crystal, system, method, remark, "packing density with the lowest energy per molecule (out of 3.19, 3.99 and 5.32) [molecules/nm²]"
pristine RuAl(110), "ordered monolayer of the amine C8H19N (R-NH2 → RNH2*, R = octyl)", r²SCAN+rVV10 on rev-vdW-DF2 geometries, this kind of calculation missed its lab check; r2SCAN+rVV10's magnetism here may be an artefact, 3.19